HSE06 hybrid DFT run on alpha-quartz SiO2 (space group P3221), Cd substituting for Si (remark: this charge state isn't settled) finished: distance from the Cd atom to its nearest neighbour, O (charge 0) = 1.95 Å, displacement of the Cd atom from the lattice site (charge 0) = 1.39 Å, distance from the Cd atom to its nearest neighbour, O (charge -1) = 2.01 Å, displacement of the Cd atom from the lattice site (charge -1) = 0.37 Å, distance from the Cd atom to its nearest neighbour, O (charge -2) = 2.08 Å, displacement of the Cd atom from the lattice site (charge -2) = 0.27 Å
DD-RSH-CAM run on MgO, Cd substituting for Mg (remark: this charge state isn't settled) finished: distance from the Cd atom to its nearest neighbour, O (charge +2) = 2.13 Å, displacement of the Cd atom from the lattice site (charge +2) = 0.00 Å, distance from the Cd atom to its nearest neighbour, O (charge 0) = 2.22 Å, displacement of the Cd atom from the lattice site (charge 0) = 0.00 Å, distance from the Cd atom to its nearest neighbour, O (charge -1) = 2.29 Å, displacement of the Cd atom from the lattice site (charge -1) = 0.00 Å
DD-RSH-CAM run on cuprite (Cu2O), Cd substituting for Cu (remark: this charge state isn't settled) finished: distance from the Cd atom to its nearest neighbour, O (charge +1) = 2.05 Å, displacement of the Cd atom from the lattice site (charge +1) = 0.01 Å, distance from the Cd atom to its nearest neighbour, O (charge 0) = 2.20 Å, displacement of the Cd atom from the lattice site (charge 0) = 0.43 Å